compound & case & functional & remark & result \\
\hline
CCHCHC(C)C/Ru(0001) adsorption system & - & rev-vdW-DF2 & this method missed its lab check & ΔEf [CH4(g)/H2(g) reference] 6.40 eV \\
CH3CCHC(CH)O/Mo(321) adsorption system & - & RPBE//rev-vdW-DF2 & the same calculation in rev-vdW-DF2 missed its lab check & energy of formation from CH4(g), H2O(g) and H2(g) 5.42 eV \\
fluorine-on-oxygen substitutional defect in InGaZnO4 (amorphous, 270 K/ps cooling) & O site with initial bond lengths O–Ga 1.88 and 1.91 Å, O–Zn 2.09 Å, O–In 2.28 Å, Fermi level at the CBM, chemical potentials from ½F2 and ½O2 & HSE06 (relaxed in HSE06) & a learned potential made the glass; not checked against measurements; one site in one model; may include the glass's own relaxation; the ion has left its site, so it's more like an interstitial near a neutral vacancy; includes a lasting rearrangement of the glass & charged-state formation energy (q = -1) 0.62 eV \\